DFT results

Q: What does rigid-ion Morse (force field) give for ZrGe2SiO8 (Amm2)?
A: The ΔE vs. Pmmm order is -8.232 meV/atom.

Q: What does DFT (PBE) give for GeHf3O8 (Amm2)?
A: The ΔE vs. Pmmm order is -3.764 meV/atom.

Task: estimate the SevenNet-l3i5 (machine-learned potential) result for ordered Sc0.75In0.25N (Fmmm).
Answer: ΔE vs. Pmmm order 6.138 meV/atom

Q: What does PET-OMat-S (machine-learned potential) give for intermetallic IrRh (P4/mmm)?
A: The ΔE vs. Pmmm order is -4.271 meV/atom.

Task: estimate the DFT (PBEsol) result for ScIn2AlN4 (Fmmm) (remark: doubtful: it includes the strain energy of another functional's geometry).
Answer: ΔE vs. Pmmm order -32.27 meV/atom